Calculated properties

With LAK on r2SCAN geometries, we obtain for an In atom (bonded to 5 O; 2.41 Å from the defect) at an O vacancy holding two H (charge +2; as one H on metal and a hydroxyl; the missing O was bonded to 2 Ga and 1 Zn; nearest metals Ga at 2.0 Å, Zn at 2.1 Å, Ga at 2.5 Å, Ga at 3.1 Å and In at 3.4 Å) in amorphous InGaZnO4 (remark: such values missed their lab check, which had only other elements; a learned potential made the glass) a ¹¹⁵In NQCC (C_Q) of 187 MHz.